Simulation summary

ruthenium monosilicide (space group Pm-3m), dissolved Sb, rich limits set by the pure elements or spontaneous vacancies, ignoring other compounds
functional: optB86b-vdW on r²SCAN geometries
remark: the same calculation in r2SCAN missed its lab check
equilibrium activation energy for diffusion by the Si vacancy mechanism, relative to its most stable site (Ru-rich limit): 2.06 eV
activation energy for Si-vacancy-mediated diffusion at equilibrium under Si-rich conditions, referenced to the most stable site: 2.66 eV

titanium monosilicide (space group Pnma), dissolved Rh, rich limits set by the pure elements or spontaneous vacancies, ignoring other compounds
functional: optB86b-vdW on r²SCAN geometries
remark: the same calculation in r2SCAN missed its lab check; this route is in doubt
equilibrium activation energy for diffusion by the Si vacancy mechanism, relative to its most stable site (Ti-rich limit): 3.09 eV
activation energy for Si-vacancy-mediated diffusion at equilibrium under Si-rich conditions, referenced to the most stable site: 5.80 eV